compound  symmetry  method  result  measured
KTaP2  I-42d, tetragonal  DFT (r2SCAN)  mass density 3.790 g cm⁻³; mean nearest-neighbour distance 2.599 angstrom; lattice constant a 6.949 angstrom; lattice constant c 10.23 angstrom; avg. NN distance at the P site (2 neighbors) 2.361 angstrom  -
indium monoantimonide  P4/nmm, tetragonal  r2SCAN+D3(BJ)  mass density 6.793 g cm⁻³; mean nearest-neighbour distance 2.972 angstrom; lattice constant a 4.787 angstrom; lattice constant c 5.047 angstrom; avg. NN distance at the Sb site (4 neighbors) 2.972 angstrom  InSb (cubic, F-43m): density 5.78 g/cm³
ZnZrTa  Cmme, orthorhombic  DFT-PBEsol  mass density 10.54 g cm⁻³; mean nearest-neighbour distance 2.774 angstrom; lattice constant a 3.916 angstrom; length of lattice vector b 4.195 angstrom; lattice constant c 12.95 angstrom; avg. NN distance at the Zn site (14 neighbors) 2.967 angstrom  -
Pt3S8  R-3, rhombohedral  DFT (r2SCAN)  mass density 6.959 g cm⁻³; mean nearest-neighbour distance 2.160 angstrom; lattice constant a 8.439 angstrom; lattice constant c 9.770 angstrom; mean interatomic distance between sulfur and its 3 nearest neighbouring atoms 2.329 angstrom  -
ScSF  P4/nmm, tetragonal  DFT (r2SCAN)  mass density 3.868 g cm⁻³; mean nearest-neighbour distance 2.422 angstrom; lattice constant a 3.541 angstrom; lattice constant c 6.577 angstrom; avg. NN distance at the Sc site (4 neighbors) 2.303 angstrom  -
ZnInGaSnN4  Pm, monoclinic  DFT (r2SCAN)  mass density 6.541 g cm⁻³; mean nearest-neighbour distance 2.000 angstrom; lattice constant a 4.731 angstrom; length of lattice vector b 3.366 angstrom; lattice constant c 6.771 angstrom; conventional unit cell angle β 90.06 deg  -
RbTaSe2  P-6m2, hexagonal  DFT (r2SCAN)  mass density 7.410 g cm⁻³; mean nearest-neighbour distance 2.808 angstrom; lattice constant a 3.623 angstrom; lattice constant c 8.365 angstrom; avg. NN distance at the Rb site (6 neighbors) 3.318 angstrom  -
Cd2Pb3S3Se2  Imm2, orthorhombic  DFT (r2SCAN)  mass density 5.582 g cm⁻³; mean nearest-neighbour distance 2.703 angstrom; lattice constant a 4.346 angstrom; length of lattice vector b 4.595 angstrom; lattice constant c 32.79 angstrom; avg. NN distance at the Pb site (4 neighbors) 2.879 angstrom  -